First-principles data

Y12Ni6Cd (No. 204), (100) slab | r2SCAN | work function Φ 3.10 eV
L12 ScPt3 (No. 221) | G0W0@r²SCAN | G0W0 electron lifetime at 2 eV 15.2 fs | mean free path for inelastic scattering of 2 eV electrons at the G0W0 level 2.7 nm | mean free path for inelastic scattering of 5 eV electrons at the G0W0 level 1.2 nm | G0W0 hole lifetime at 2 eV 6.0 fs | G0W0 hole inelastic mean free path at 2 eV 2.1 nm
Cu3AsSe4 (No. 31) | r²SCANh | magnetic moment per atom 0.00 μB per atom
GaCrO3 (No. 15) | r²SCAN+U | phonon mean free path at 50% cumulative lattice thermal conductivity at 600 K (BTE, r2SCAN+U) 78.5 nm | four-phonon contribution to the total scattering rate of heat-carrying phonons at 600 K (BTE, r2SCAN+U) 6.1 %
Li2MgF4 (No. 55) | r²SCAN+rVV10 | volume 9.6 A^3/atom
barium bismuth tantalate (No. 139) | r²SCAN+rVV10 | magnetic moment per atom 0.00 μB per atom
Ca3Cu4Zn4 (No. 217) | r2SCAN | λ × mean-squared phonon energy 56.3 meV² | Allen-Dynes logarithmic average frequency ω_ln (r2SCAN, any SOC correction included) 12.2 meV
Sr2F5 (No. 160), temperature: 300 | Boltzmann equation in r²SCAN | average phonon linewidth-to-frequency ratio at 300 K from the Boltzmann transport equation with r2SCAN 21.35 %
Mg3Te2Se (No. 36) | r²SCAN+rVV10 | volumetric mass density 3.66 g/cm³ | atomization energy per atom 3.36 eV atom⁻¹
SrAgTeF (No. 129) | phonons at Γ and the response to a field (r²SCAN) | static relative permittivity supplied to AMSET 13.4 | ħω_po 24 meV
ZnAl2Se2S2 (No. 5), (110) slab | r²SCAN+rVV10 (remark: may be polar) | surface energy 0.70 J/m²
Pb2SeS (R-3m), temperature: 900, bands: hse06, doping: 19 | Boltzmann transport in two models of scattering (r²SCAN's bands fitted to HSE06's, with spin-orbit coupling) | two-signed Seebeck coefficient at 900 K -3 μV/K
K2Mg5Sn3 (I4/mmm) | r2SCAN | luminous transmittance in daylight (10 nm film) 15 % | −ε_1/ε_2 at 633 nm 0.00 | reflectivity at 633 nm 53 % | polarization-dependent reflectance difference (633 nm) 6 points | avg. imaginary dielectric constant from band-to-band transitions (800–2500 nm) 6.2 | volume-normalized absorption cross-section of a small spherical particle in water, averaged over λ = 700–1350 nm 1.83 μm² per μm³
A15 Nb3Sb | the Boltzmann equation for a metal (on r²SCAN's electron-phonon coupling, with PBEsol's spin-orbit correction) | electron λ_mfp (300 K, r2SCAN, any SOC correction applied) 5.0 nm | phonon-limited electrical resistivity at 300 K (r2SCAN, including any spin-orbit correction) 74.01 μΩ cm | ρ(300 K) for 8 nm × 8 nm wire (r2SCAN, SOC-corrected where applicable) 103.7 μΩ cm | τ_Drude (300 K, r2SCAN, SOC-corrected where applicable) 12.7 fs | ratio of worst-direction to best-direction resistivity in r2SCAN, after any SOC correction 1.00 | minimum over directions of the phonon-limited resistivity ρ at 300 K (r2SCAN, with SOC correction if any) 74.01 μΩ cm
kotulskite (palladium monotelluride) (No. 194) | r2SCAN | avg. imaginary dielectric constant from band-to-band transitions (800–2500 nm) 43.0 | volume-normalized absorption cross-section of a small spherical particle in water, averaged over λ = 700–1350 nm 3.3 μm² per μm³ | volume-normalized absorption cross-section of a small spherical particle in water, averaged over λ = 400–700 nm 34.8 μm² per μm³
Sm-type thulium | Meep, on r²SCAN | wire-grid polarizer extinction ratio at 365 nm 24.5 dB | pass-axis transmittance of the wire grid at 365 nm 67 %
chalcopyrite MgSnAs2 | an optimally tuned hybrid with spin-orbit coupling | calculated VBM–CBM gap 1.34 eV
Ti2WB2 (P4/mbm) | r2SCAN | ρ(300 K) 12.3 μΩ cm
Hf2MoGe2 (No. 127) | r²SCAN, intrinsic part, bands filled at 300 K | r2SCAN spin Hall conductivity with spin polarization parallel to the spin current 81 ħ/e S/cm | spin Hall conductivity (r2SCAN) -697 ħ/e S/cm
CaIrB (No. 62) | r2SCAN | bulk elastic modulus 75 GPa
Sr2CaSb2 (No. 72) | HSE06 | calculated VBM–CBM gap 1.73 eV
Sc3Ir3Ge2B (No. 189) | Ziman's formula (on r²SCAN's electron-phonon coupling, with PBEsol's spin-orbit correction) | d ln ρ_e-ph/dT at T = 300 K (r2SCAN, SOC-corrected where applicable) 0.364 % per K
Y6C2N (No. 12), (40-1) slab | r2SCAN | work function Φ 3.21 eV
Fe7PtN2 (No. 225), (311) slab | r2SCAN | surface energy 2.11 J/m²